Compound & System & Functional & Remark & Rhodium vacancy formation energy [eV] & SIA formation energy of Rh [eV] \\
\hline
Rh self-diffusion along the coincidence interface of Rh(111) with β-Si3N4(0001) & 25:3 coincidence cell, rotation angle 30°, Si3N4 strained by 2% and 2% & DFT-r2SCAN & this method missed its lab check; an idealized interface & 0.74 & 1.27 \\
self-diffusion in bulk Rh & - & RPBE+D4 & the same calculation in r2SCAN missed its lab check & 2.63 & 7.57 \\